| formula | space group | case | functional | remark | vertical photoionization energy (electron release from charge -2) [eV] |
|---|---|---|---|---|---|
| monoclinic HfO2 | P21/c | interstitial H next to interstitial H, net spin 1 μB at charge -1 and 0 μB at charge -2, in a metastable form at charge -2 | HSE06 | one charge is never the lowest (negative U); the pair isn't bound at some charges; such energies were too low in their lab check | 4.42 |